DFT results

With DFT (r2SCAN), we obtain for a neutral copper vacancy (VCu) in hexagonal YCuSi (space group P6₃/mmc) (24-atom cell, from the pure elements) an E_f of 1.3 eV. Calculations on a cadmium dopant on a magnesium site (CdMg) in tetragonal Mg₂Pt₉Sb (space group P4/mmm) (1 in 8) with DFT-LDA (remark: doubtful: it includes the strain energy of another functional's geometry) yield a substitution energy of 1.8 eV.